| crystal | symmetry | system | functional | remark | result |
|---|---|---|---|---|---|
| 4H-carborundum | - | palladium incorporated on the silicon sublattice, 4H polytype, charge -2, spin 1, on the hexagonal site of Si, about C3v symmetry, nucleus: C with 4 Si at 1.87 to 1.90 Å, 4.77 Å from the atom with the most spin, mean of 6 alike | PBEsol on HSE06 geometries | the ground state is unsure | ¹³C isotropic hyperfine parameter a_iso 9.17 MHz; dipolar ¹³C hyperfine coupling constant T (A∥ = a_iso + 2T) 1.64 MHz; net spin within the atom's Voronoi cell 0.031 electrons |
| C | Fd-3m | Cd on C's site, charge +1, spin 3/2, about Td symmetry, nucleus: C with 4 C at 1.54 to 1.56 Å, 2.55 Å from the atom with the most spin, mean of 12 alike | r2SCAN on HSE06 geometries | in a test radical the isotropic part was over 25% off the all-electron value | ¹³C isotropic hyperfine parameter a_iso 3.37 MHz; dipolar ¹³C hyperfine coupling constant T (A∥ = a_iso + 2T) -0.38 MHz |